Simulation summary

When a surface Pd atom (bonded to 9 Pd, and to Cl of the adsorbate; level with the adsorbate-free surface's top heavy atom; one of 3 alike) beside the adsorbed product of the step MoO2Cl2 → MoO2Cl* + Cl* on bare Pd(111) (coverage 0.95 per nm²) is calculated with r2SCAN+rVV10 (remark: the product may have lower forms), the shortest Pd–Pd bond is 2.70 angstrom, the longest Pd–Pd bond is 2.87 angstrom and the bond length between surface Pd and adsorbate Cl is 2.44 angstrom.